Computed values

[HSE] ZrPdSn (P63/mmc), neutral Pd vacancy, 36-atom cell: N(E) within ~0.4 eV of E_F = 0.513 states/eV per atom
[GGA-PBEsol] Sr3BiO6 (R-3), Ba substituting for Sr (site 2 of 2), 8.33% Ba: N(E) within ~0.4 eV of E_F = 1.034 states/eV per atom